Simulation summary

Compound, Symmetry, Case, Method, Remark, Surface formation energy [J m⁻²], observed
tetragonal CuNiTi, I4mm, "(110) surface plane, film thickness 11.1 Å", PBE, -, 1.73, -
Li2AgP, P63/mmc, "(0001) surface, 19.0 Å film", PET-OMat-S (machine-learned potential), -, 0.44, -
tetragonal HfO2, -, "(100) surface plane, film thickness 3.5 Å", PBE+rVV10L, doubtful: it includes the strain energy of another functional's geometry, 1.10, -
orthorhombic Sn8CuAu, C222, "(010) surface plane, film thickness 12.2 Å", SevenNet-l3i5 (machine-learned potential), -, 0.21, -
tetragonal BaLi4N2, I4_1/amd, "(110) surface plane, film thickness 4.1 Å", PET-OMAD-S (machine-learned potential), -, 1.17, -
trigonal AlInCu2O4, P-3m1, "(10-10) surface plane, film thickness 10.6 Å", LDA, doubtful: it includes the strain energy of another functional's geometry, 0.69, -
modderite (CoAs), -, "(010) surface plane, film thickness 6.9 Å", PET-MAD-S 1.6 (machine-learned potential), -, 1.41, -
Ru3Pt, Imm2, "(100) surface, 4.1 Å film", r²SCAN, -, 2.83, -
L10 CuAu, P4/mmm, "(110) surface plane, film thickness 12.1 Å", RPBE, doubtful: it includes the strain energy of another functional's geometry, 1.13, -
hexagonal SnMn3, P6_3/mmc, "(0001) surface plane, film thickness 8.6 Å", CHGNet 0.3.0 (machine-learned potential), -, 1.13, -
sudburyite (PdSb), P6_3/mmc, "(10-10) surface plane, film thickness 14.1 Å", PET-MAD-S 1.6 (machine-learned potential), -, 0.70, -
trigonal AlGaP2, P3m1, "(11-20) surface plane, film thickness 9.7 Å", PBEsol, doubtful: it includes the strain energy of another functional's geometry, 0.87, -
orthorhombic SrI2, Pnma, "(100) surface plane, film thickness 18.9 Å", PBE+D3, doubtful: it includes the strain energy of another functional's geometry, 0.16, -
TiO2, Pnma, "(010) surface, 9.4 Å film", PBE+rVV10L, doubtful: it includes the strain energy of another functional's geometry, 0.58, "TiO2 (rutile, P42/mnm): mean surface energy = 2.2 J/m² (surface enthalpy)"
K2PtC2, P-3m1, "(11-20) surface, 5.1 Å film", LDA, doubtful: it includes the strain energy of another functional's geometry, 0.40, -
SnGeTe2, R3m, "(11-20) surface, 10.7 Å film", PBE, doubtful: it includes the strain energy of another functional's geometry, 0.25, -
corundum-type Ga2O3, -, "(0001) surface plane, film thickness 9.1 Å", PBE+D3(BJ), doubtful: it includes the strain energy of another functional's geometry, 1.33, -
orthorhombic Zn5S4Se, Imm2, "(100) surface plane, film thickness 5.7 Å", LDA, doubtful: it includes the strain energy of another functional's geometry, 0.65, -
orthorhombic Ta2O5, Cmmm, "(110) surface plane, film thickness 3.7 Å", LDA, -, 0.78, -
orthorhombic WTi, Cmmm, "(100) surface plane, film thickness 7.8 Å", r2SCAN+SOC, doubtful: it includes the strain energy of another functional's geometry, 2.80, -
trigonal AlGaNP, P3m1, "(11-20) surface plane, film thickness 5.3 Å", PBE+D4, doubtful: it includes the strain energy of another functional's geometry, 0.99, -
Sr2CuO4, I4/mmm, "(001) surface, 18.6 Å film", PBE+D3(BJ), doubtful: it includes the strain energy of another functional's geometry, 0.79, -
trigonal SiGe5C6, P31m, "(10-10) surface plane, film thickness 9.5 Å", LDA, doubtful: it includes the strain energy of another functional's geometry, 1.30, -
ilmenite-type MgSiO3, -, "(0001) surface plane, film thickness 9.1 Å", SevenNet-l3i5 (machine-learned potential), -, 0.99, -